DFT results

At the diffusion Monte Carlo on cohesion (with LDA's fixed nodes) level, barium phosphide (BaP3) (C2/m) shows a DMC cohesive energy of 3.85 eV atom⁻¹.
At the r2SCAN meta-GGA level, strontium platinum oxide (Sr2Pt3O8) (C2/m) (no spin) shows a calculated band-gap energy of 1.4 eV.
According to r2SCAN+rVV10, intermetallic La3Pt3Bi4 (I-43d) has a cell volume per atom of 26 Å³/atom.
At the HSE06 hybrid DFT level, strontium lanthanum telluride (SrLa2Te4) (I-42d) shows a calculated band-gap energy of 1.9 eV.